Calculated properties

Compound, Space group, System, Functional, Remark, Result
α-aluminum(III) oxide, "R-3c, no. 167", "Hf(Al)–V(Al) complex, charge +2, spin 2, about C1 symmetry, nucleus: O with 4 Al at 1.87 to 1.98 Å, 4.84 Å from the atom with the most spin", r2SCAN on HSE06 geometries, the ground state is unsure, eQV_zz/h at the ¹⁷O nucleus 3.06 MHz; spin density integrated over the atom's Voronoi cell 0.144 electrons
the reaction cyclo[C(CHCH2)CHCHCHCH]* → cyclo[C(CHCH)CHCHCHCH]* + H* on Al-terminated Ni2Al3(10-11), -, -, optB88-vdW//rev-vdW-DF2, the same calculation in rev-vdW-DF2 missed its lab check, reaction barrier measured from the adsorbed reactant 1.82 eV
formation of IrH(CH3O)(acac)(cod) from Ir(acac)(cod) and CH3OH by gas-phase oxidative addition, -, "acac: acetylacetonate, cod: 1,5-cyclooctadiene", PBE0-D3(BJ)//ωB97X-D3(BJ), "the same calculation in ωB97M-V missed its lab check on transition metals' reaction enthalpies; a species has a lower, rearranged form", enthalpy of reaction at 298 K 39.2 kJ mol⁻¹
beta-gallium sesquioxide, -, "Sr(Ga) center, charge +1, spin 1, on the Ga site with 6 O at a mean 2.00 Å, about Cs symmetry, nucleus: Ga with 4 O at 1.82 to 1.87 Å, 2.9 Å from the atom with the most spin, mean of 2 alike", DD-PBE0 on HSE06 geometries, "a lower, rearranged state exists", C_Q(⁶⁹Ga) 12.7 MHz; spin density integrated over the atom's Voronoi cell -0.006 electrons
reaction of [Ta(C2H3O2)2(OH)3] with H2O in water to give [TaO(C2H3O2)2(OH)2(H2O)]⁻ and H⁺, -, "ligand, in any protonation state: acetate", r2SCAN-D4/SMD//B3LYP-D4 with 12 explicit outer waters, the same calculation in ωB97M-V/SMD missed its lab check; the method's mean absolute error on like measurements is 2.6 log units, ionisation constant pKa at 25 °C 0.0
an O vacancy with added 2 F near the interface of amorphous Al2O3 on bixbyite In2O3(001), -, 0.0 Å into the bixbyite In2O3 from interface 1, HSE06, one site in one model; not checked against measurements, binding energy (positive if bound) relative to 2 separate atoms of interstitial F 7.2 Å into the bixbyite In2O3 (Fermi level at the VBM of bixbyite In2O3) 5.88 eV; binding energy (positive if bound) relative to 2 separate atoms of interstitial F 7.2 Å into the bixbyite In2O3 (Fermi level at mid-gap of bixbyite In2O3) 5.88 eV
InP (F-43m) with Sn replacing 3.12% of the P atoms (6.1×10²⁰ cm⁻³), -, "regular array of uncharged dopant atoms, r2SCAN+rVV10-optimized cell of the undoped host, spin-orbit effects omitted", LAK on r2SCAN geometries, not checked against measurements; its carriers are neither clearly free nor bound, "change in CBM energy due to doping, with the host atom cores as reference 0.061 eV; unfolded spectral weight of the conduction band minimum 94 %; Sn character of the CBM 0.6 %; minority-spin CBM minus majority-spin CBM 0.013 eV"
SiC, F-43m, "interstitial Al at the C core of the Lomer edge dislocation, Burgers vector 1/2⟨110⟩, line along ⟨110⟩, glide plane (001), core structure: 5/7 ring, one defect per 12.3 Å of line", dielectric-dependent r2SCAN hybrid on r2SCAN geometries, the same calculation in r2SCAN missed its lab check in Si; the crystal between the cell's cores is strongly sheared, "segregation energy to the dislocation for charge state +3, sign chosen so that positive means attraction 2.07 eV"
amorphous In-Ga-Zn oxide (In:Ga:Zn = 4:1:1), -, "O atom (bonded to 3 In and 1 Zn; 3.96 Å from the defect) at interstitial H (charge -1; as a hydroxyl; nearest metals In at 2.6 Å, In at 2.7 Å, In at 2.7 Å, In at 3.0 Å and In at 3.1 Å)", r2SCAN, "not checked against measurements; a learned potential made the glass; it may ionize in a larger cell; metals trap two of the electrons, and in HSE06 such forms are almost never as stable as charge +1; without the cell's charged background, about 0.2 eV higher per unit of positive charge; with the core hole its sign may differ", "initial-state O 1s binding energy relative to the average for oxygen in the defect-free film 0.16 eV; O 1s binding energy shift in the initial-state approximation, relative to the same atom without the defect 0.08 eV"
bare W(110), -, "O atom (in C3NiO3; bonded to C, and to W of the surface; one of 2 alike) of the adsorbed product of the step Ni(CO)4 → Ni(CO)3* + CO*, coverage 0.88 per nm²", RPBE ΔSCF on r2SCAN+rVV10 geometries, not checked against measurements; the product may have lower forms, ΔBE(O 1s) vs. O bonded to C in Ni(CO)4(g) (adsorbate-free surface work function Φ added) -4.64 eV
magnesium aluminium oxide spinel, "Fd-3m, no. 227", Ca(Mg) center, r2SCAN with HSE06 band edges + a polaron self-interaction correction, the host's gap may be too narrow, (+1/0) charge transition level above the VBM 0.99 eV; donor ionization energy (+1/0) 6.19 eV
"AbA AbA WSSe bilayer, upper layer Se-W-S and lower layer S-W-Se (bottom to top)", -, "in-plane lattice strained -2% along both axes, site letters run upward, cations lowercase and anions uppercase", LDA, not checked against measurements, total energy referenced to the AbA BcB-stacked structure 55.63 meV per unit cell; d_int (distance between the layers' facing atomic planes) 3.827 Å
a-Ga-Zn-O (cation ratio Ga:Zn = 1:1), -, "O atom (bonded to 2 Ga and 1 Zn; 2.36 Å from the defect) at an O vacancy holding two H (charge +2; as one H on metal and a hydroxyl; the missing O was bonded to 2 Ga and 1 Zn; nearest metals Ga at 1.7 Å, Ga at 1.9 Å, Zn at 2.3 Å, Zn at 2.7 Å and Ga at 3.4 Å)", HSE06 on r2SCAN geometries, such values missed their lab check; a learned potential made the glass, ¹⁷O C_Q 4.74 MHz
rutile SnO2, P42/mnm, "Zn on Sn's site, charge +1, spin 3/2, about Cs symmetry, nucleus: Zn with 3 O at 1.94 to 1.95 Å, part of the defect, 2.36 Å from the atom with the most spin", HSE06, "a lower, rearranged state exists; the isotropic part lacks core polarization", isotropic part of the zinc-67 hyperfine coupling -5.21 MHz; b(⁶⁷Zn) (hyperfine convention A∥ = a + 2b) 0.26 MHz
"In-Ga-Zn oxide (amorphous, 2:1:1 metal atomic ratio)", -, "O atom (neighbours Zn at 1.85 Å (which has 4 O), Zn at 1.97 Å (4 O), In at 2.19 Å (5 O), Zn at 2.28 Å (5 O); 2.81 Å from the defect) at an O vacancy with one H 2.2 Å away (charge -1; as H on metal; the missing O was bonded to 1 In and 2 Ga; the metals nearest to the vacant site are Ga at 1.0 Å, Ga at 1.8 Å, In at 2.7 Å, In at 3.0 Å and Zn at 3.4 Å)", LAK ΔSCF on r2SCAN geometries, "not checked against measurements; a learned potential made the glass; metals trap two of the electrons, and in HSE06 such forms are almost never as stable as charge +1; without the cell's charged background, about 0.2 eV higher per unit of positive charge", "O 1s chemical shift in binding energy, referenced to the average of all O sites in the defect-free film -0.27 eV"
O vacancy with added H near the amorphous HfO2/amorphous SiO2 interface, -, "z = 5.5 Å into amorphous HfO2, with z = 0 at interface 1", HSE06, one site in one model; not checked against measurements, "energy released on binding a free H atom, with the defect in charge state +1 both before and after 3.68 eV; energy released on binding a free H atom, with the Fermi level at the conduction-band minimum of amorphous HfO2 2.47 eV"
splitting of CHCCCHCCO* into co-products CHCCCHC* and CO* on the (100) face of iridium, -, -, harmonic transition-state theory on rev-vdW-DF2, this method missed its lab check on barriers, "lg(k_fwd/s⁻¹) at 200 °C 7.6; lg(k_fwd/s⁻¹) at 300 °C 8.6; lg(k_fwd/s⁻¹) at 400 °C 9.4; 300 °C reverse rate constant per site at unit coverages, log10(k/s⁻¹) 4.5"
HfO2 with the monoclinic P21/c structure and dual cation substitution by La (6.25%) and Ta (6.25%), -, "on a (001) polar-phase template at 0% epitaxial strain, in its own energetically favored orientation, one Hf28La2Ta2O64 quasirandom configuration", r2SCAN+rVV10, -, mean of the two in-plane normal stresses (positive in tension) -0.8 GPa
"initially bare amorphous HfO2, then modified (O replaced by 2 Cl: 0.8 per nm²)", -, "recoil ejection of Hf from the surface, kick along the outward normal to the Hf atom, which has 5 Hf-O and 1 Hf-Cl bonds to the surface and lies 1.50 Å below the highest atom, 1.19 nm² cell at 0 K, one trajectory after a recoil of 18.69 eV", r2SCAN molecular dynamics, a learned potential made the glass, potential energy change at 113.92 fs 11.39 eV; potential energy change at 150.38 fs 13.14 eV; potential energy change at 183.37 fs 13.81 eV; potential energy change at 226.39 fs 13.52 eV; potential energy change at 286.26 fs 14.72 eV
ZrO2 with the monoclinic P21/c structure and dual cation substitution by Y (3.12%) and V (3.12%), -, "stress-free, Zr30YVO64 SQS supercell, one configuration", PBEsol, not checked against measurements, ΔE relative to the polar Pca2_1 phase -44.8 meV per formula unit
indium gallium zinc oxide, -, "recoiling O atom, layered, Ga/Zn-ordered structure, axes b < a < c, bonded to 3 In and 1 Zn, 182-atom cell at 0 K, kicked along [0.54 -0.85 1], 38° from pointing at a bonded neighbour, on a line that passes 0.7 Å from the O atom 4.7 Å ahead, one trajectory after a recoil of 18.8 eV", r2SCAN molecular dynamics, "may be off, as a trajectory didn't conserve energy well", distance of the primary knock-on atom (PKA) from its initial position at 314.1 fs 3.61 Å; distance of the primary knock-on atom (PKA) from its initial position at 467.85 fs 3.39 Å
reaction Al(Me-amd)(C2H5)2* → Al(Me-amd)(C2H5)* + C2H5* on Al/Cu-terminated θ-CuAl2(101), -, "Me-amd: N,N'-dimethylacetamidinate", harmonic transition-state theory on rev-vdW-DF2, this method missed its lab check on barriers, "lg(k_fwd/s⁻¹) at 200 °C 9.3; lg(k_fwd/s⁻¹) at 300 °C 9.8; lg(k_fwd/s⁻¹) at 400 °C 10.2; 300 °C reverse rate constant per site at unit coverages, log10(k/s⁻¹) 6.6; log10 of the reaction probability per gas-surface collision at 300 °C 0.0"
cadmium monosulfide, "F-43m, no. 216", "cleavage on the (111) plane, fracture surfaces ending in Cd and S layers respectively, originally 2.54 Å apart", r2SCAN, on a k-mesh that may miss the band edges, computed E_g (rigid opening δ = 1.4 Å) 0.00 eV; computed E_g (rigid opening δ = 1.9 Å) 0.00 eV; computed E_g (rigid opening δ = 2.6 Å) 0.00 eV; computed E_g (rigid opening δ = 3.6 Å) 0.00 eV
HCOOH* → COOH* + H* on Ru(0001) already carrying 4.9 × 10¹⁴ C2H5/cm², -, 1.02 nm² surface supercell, r2SCAN+rVV10//rev-vdW-DF2, "the same calculation in rev-vdW-DF2 missed its lab check on clean surfaces' barriers; the layer has a lower arrangement that the search missed; the search may have missed a lower arrangement of the layer; the barrier may be far too high, as the top wasn't joined to the reactant; no saddle, as the path falls straight to the products", E_a along the proposed path (from the adsorbed reactant) 0.16 eV; ΔE from the separately adsorbed products to the top of the proposed path 1.07 eV